Computed values

orthorhombic ordered Sn0.75Ge0.25C [Amm2, orthorhombic] by GGA-PBEsol → highest Γ-point phonon frequency of the simulation cell 716.6 1/cm, enthalpy of mixing ΔH_mix from the P42/mnm end members GeC and SnC 42.91 meV atom⁻¹